{"formula": "silicon cluster Si(SiH3)2F-H: Si-H cleavage by aqueous OH⁻ with N(CH3)4⁺", "case": "3 extra explicit H2O, [preassociated etchant] = 1 M, associative mechanism", "xc": "ωB97M-V/SMD//B3LYP-D4", "remark": "this method missed its lab check; no saddle was found, so a constrained structure stands in for it", "Gibbs free energy of the first transition state (Si-O bond formation and H transfer) relative to the separated reactants at 25 °C [kJ/mol]": 22.4}
{"formula": "the aqueous oxidation of the Si-H bond of SiF3-H by H2O2 with NH3", "case": "3 further explicit waters, etchant at 1 mol/L, its parts already together, multistep oxidation", "xc": "DLPNO-CCSD(T)/CBS//B3LYP-D4 plus ωB97M-V/SMD solvation", "remark": "this method missed its lab check; no saddle was found, so a constrained structure stands in for it", "Gibbs free energy of the first transition state (Si-O bond formation and H transfer) relative to the separated reactants at 25 °C [kJ/mol]": 34.0}
{"formula": "oxidative reaction of CH3C(O)OOH with the Si–Si linkage of the silicon model cluster Si(OH)3–SiH2F in aqueous medium", "case": "3 additional explicit water molecules, 1 M etchant, stepwise oxidation", "xc": "ωB97M-V/C-PCM//B3LYP-D4", "remark": "this method missed its lab check; in ωB97M-V/SMD it lies below a neighboring minimum, so is no barrier from that side", "Gibbs free energy of the first transition state (Si-O bond formation and H transfer) relative to the separated reactants at 25 °C [kJ/mol]": 33.0}
{"formula": "cleavage of the Sn–O bond by H3PO4 in water for the Sn(OH)3-OSn(OH)3 cluster model of SnO2", "case": "microsolvated with 1 extra explicit H₂O, c(etchant) = 1 mol L⁻¹, new group adds to the metal first", "xc": "ωB97M-V/SMD//B3LYP-D4", "remark": "this method missed its lab check; in ωB97M-V/SMD it lies below a neighboring minimum, so is no barrier from that side; includes the metal's uptake of water; the metal may hold too few waters; forms with a further bridge, which can be much lower, were left out", "ΔG‡(TS1) vs. separated reactants (Sn–O formation, 25 °C) [kJ/mol]": -30.3, "Gibbs free energy change from the isolated reactants to transition state 3 (tin–oxygen bond scission) at 25 °C [kJ/mol]": -30.7}
{"formula": "cleavage of the Si–O bond by H3PO4 in water for the Si(OH)3-OSiH3 cluster model of SiO2", "case": "associative pathway, 4 additional explicit waters, etchant concentration 1 mol/L", "xc": "r²SCAN-D4/SMD//B3LYP-D4", "remark": "this method missed its lab check; in ωB97M-V/SMD it lies below a neighboring minimum, so is no barrier from that side", "Gibbs free energy of the first transition state (Si-O bond formation and H transfer) relative to the separated reactants at 25 °C [kJ/mol]": 48.5}
{"formula": "Si–Br bond-breaking reaction in water between HF and the Si(SiH3)3–Br cluster model of halogen-etched Si", "case": "associative pathway, 6 additional explicit waters, etchant concentration 1 mol/L", "xc": "ωB97M-V/C-PCM//B3LYP-D4", "remark": "this method missed its lab check; no saddle was found, so a constrained structure stands in for it", "ΔG‡(TS1) vs. separated reactants (Si–F formation, 25 °C) [kJ/mol]": 46.6}
{"formula": "aqueous In–P oxidation reaction between H2O2 and the In(OH)2(H2O)–PH2 molecular cluster model of InP", "case": "with 1 more explicit water and 1 M etchant, oxidation over multiple steps", "xc": "ωB97M-V/C-PCM//B3LYP-D4", "remark": "this method missed its lab check; probably too high, as this functional overestimates saddles with a long O-O bond; includes the metal's uptake of water; the metal may hold too few waters", "Gibbs energy of the first transition state relative to the separated reactants (P-O forms, O-O breaks and H transfer, 25 °C) [kJ/mol]": 118.2}
{"formula": "aqueous cleavage of the Si-N bond of Si(OSiH3)2(NH2)-NHSiH3 (a cluster model of silicon oxynitride) by HO2⁻ (keeping its O-O bond)", "case": "associative pathway, 3 additional explicit waters, etchant concentration 1 mol/L", "xc": "LC-ωPBE-D3(BJ)/SMD//B3LYP-D4", "remark": "this method missed its lab check; the vibrations don't confirm a saddle", "ΔG‡(TS1) vs. separated reactants (Si–O formation, 25 °C) [kJ/mol]": 37.0}